Calculated properties

Calculations on a lone W adatom on the Ge-alloyed Ru(0001) surface, with Ge in 25% of top-layer sites with PBEsol (remark: the added element's arrangement is assumed) yield a shortest interatomic distance to Ru at the equilibrium adsorption site (lowest in energy) of 2.32 Å, an elevation above the unadsorbed surface's outermost atom at the energetically lowest site of 1.54 Å, a Bader charge in the ground-state adsorption site of 0.46 e and an absolute value of the Hirshfeld-projected spin moment on the adatom, most stable site of 0.00 μB.